DFT results

formula	system	functional	remark	result
bare Ru(0001)	reaction C3H7O* + H2 → iPrOH + H* at a full inhibitor layer of isopropanol (bound by iPrOH → C3H7O* + ½ H2; 3.8 per nm²), 1.57 nm² cell, gas at 10 Pa	transition-state theory on optB88-vdW//r2SCAN+rVV10	r2SCAN+rVV10 missed its lab check on layers' densities and losses; a lower path may exist; the adsorbed molecule has a nearly broken bond	Arrhenius activation energy of the reaction from the adsorbed state (250 °C) 0.53 eV; log10 of the rate constant of the reaction from the adsorbed state in s⁻¹ (250 °C) 7.6
bare W(110) slab	reaction [C6H6N]* + Si(OH)(OtBu)3 → OH* + [C6H6N]Si(OtBu)3* (Si(OH)(OtBu)3 = tris(tert-butoxy)(hydroxy)silane) at a full inhibitor layer of aniline (bound by aniline → C6H6N* + ½ H2; 2.7 per nm²), 1.48 nm² surface unit cell	optB88-vdW//r2SCAN+rVV10	not checked against measurements	reaction energy (from the separated reactants to the adsorbed products) -0.80 eV
amorphous MoO3 with 4.1 OH/nm² (model of the native oxide on Mo)	reaction O-H* + Ru(tmm)(CO)3 → O-Ru(CO)3(tmm·H)* (Ru(tmm)(CO)3 = tricarbonyl(trimethylenemethane)ruthenium) at a full inhibitor layer of pyridine (bound by pyridine → C5H4N* + H*; 2.0 per nm²), less one molecule per cell,, 1.46 nm² surface unit cell	optB88-vdW//r2SCAN+rVV10	not checked against measurements; one patch of a glass that a learned potential made	reaction energy (from the separated reactants to the adsorbed products) -1.12 eV
bare Co(0001) slab	reaction Mo(PhEt)2 → C16H19Mo* + H* (by C-H scission; Mo(PhEt)2 = bis(ethylbenzene)molybdenum), surface cell area 1.47 nm², p = 10 Pa	transition-state theory on optB88-vdW//r2SCAN+rVV10	r2SCAN+rVV10 missed its lab check on sticking probabilities; a higher saddle may lie on the way; a lower path may exist; the adsorbed molecule has a nearly broken bond; with estimated vibrations	Arrhenius activation energy of the reaction from the adsorbed state (250 °C) 0.48 eV; log10 of the rate constant of the reaction from the adsorbed state in s⁻¹ (250 °C) 7.6
Si(100)-(2×1), with one H on each dimer atom, carrying the product of Mo(MeCp)(CO)2(NO) → Mo(MeCp)(CO)(NO)* + CO	reaction MoH(MeCp)(CO)(NO)* + H2 → MoH2(CO)(NO)* + MeCpH, 1.18 nm² cell, gas at 10 Pa	transition-state theory on rev-vdW-DF2//r2SCAN+rVV10	not checked against measurements; a lower path may exist; other bonds change too	log10 of the reverse rate constant in s⁻¹ (250 °C) 12.8
pristine (100) surface of TiN	reaction Mo(CO)6 → Mo(CO)5* + CO* at a full inhibitor layer of acetylacetone (enol) (bound by Hacac → C5H7O2* + ½ H2; 3.4 per nm²), less one molecule per cell,, 1.78 nm² surface unit cell	r2SCAN+rVV10	not checked against measurements	reaction energy (from the separated reactants to the adsorbed products) -0.44 eV
a-Si3N4 with 4.3 NH2/nm² and 4.3 NH/nm²	tetrakis(dimethylamido)hafnium adsorbed on a full inhibitor layer of phenol (bound by phenol → C6H5O* + H*; 1.7 per nm²), 1.16 nm² surface unit cell	r2SCAN+rVV10	not checked against measurements; one patch of a glass that a learned potential made; the slab has a lower form	molecular adsorption energy (negative if bound) -1.13 eV
bare amorphous Al2O3	reaction Ru(tmm)(CO)3 → Ru(tmm)(CO)2* + CO (Ru(tmm)(CO)3 = tricarbonyl(trimethylenemethane)ruthenium) at a full inhibitor layer of aniline (bound by aniline → C6H6N* + H*; 2.7 per nm²), 1.11 nm² cell	r2SCAN+rVV10	not checked against measurements; an unconfirmed saddle; one patch of a glass that a learned potential made	transition-state energy (relative to the separated reactants) 1.72 eV; activation barrier (from the adsorbed state) 2.70 eV; shift of the transition-state energy by the inhibitor (inhibited less uninhibited surface, each at its best site) 1.70 eV
amorphous SiO2 with 4.1 OH per nm²	reaction [C6H5O3P]H* + HfCl4 → [C6H5O3P]HfCl3* + HCl at a full inhibitor layer of phenylphosphonic acid (bound by PhPO3H2 + OH* → PC6H6O3* + H2O; 3.4 per nm²), less one molecule per cell,, 1.45 nm² cell, gas at 10 Pa	transition-state theory on HSE06-D3(BJ)//r2SCAN+rVV10	not checked against measurements; from a constrained structure, not a true saddle; one patch of a glass that a learned potential made; the constraint may raise the top; the products lie above the transition state; the slab has a lower form; with estimated vibrations	Arrhenius activation energy of the reaction from the adsorbed state (250 °C) 0.46 eV; log10 of the rate constant of the reaction from the adsorbed state in s⁻¹ (250 °C) 8.7; log10 of the reaction probability per collision (250 °C) 0.0
pristine amorphous HfO2	reaction Mo(CO)6 → MoC6O6* (in which its C bonds to the surface's O), 1.19 nm² surface unit cell	optB88-vdW//r2SCAN+rVV10	r2SCAN+rVV10 missed its lab check on barriers; one patch of a glass that a learned potential made	activation barrier (from the adsorbed state) 0.49 eV; transition-state energy (relative to the separated reactants) -0.59 eV
bare Cu(111) slab	reaction HfCp(OMe)3 → Hf(C5H5)(OMe)2* + OMe* (HfCp(OMe)3 = (cyclopentadienyl)trimethoxohafnium) at a full inhibitor layer of butanethiol (bound by BuSH → C4H9S* + ½ H2; 6.1 per nm²), less one molecule per cell,, surface cell area 1.48 nm², p = 10 Pa	transition-state theory on rev-vdW-DF2//r2SCAN+rVV10	not checked against measurements; the inhibitors move aside, over an unknown barrier; with estimated vibrations	Arrhenius activation energy of the reaction from the adsorbed state (250 °C) 3.05 eV; log10 of the rate constant of the reaction from the adsorbed state in s⁻¹ (250 °C) -18.9; log10 of the forward rate per site in s⁻¹, ignoring the reverse reaction (250 °C) -27.8
Mo(110), with half a layer of O in threefold hollows (2×1)	reaction HfCp(NMe2)3 → C11H22HfN3* + H* (by C-H scission, on the surface's metal atoms; HfCp(NMe2)3 = (cyclopentadienyl)tris(dimethylamido)hafnium), 1.12 nm² cell	r2SCAN+rVV10	other bonds change too	Bader charge of the reacting C atom at the transition state 0.30 e; Bader charge of the reacting H atom at the transition state -0.25 e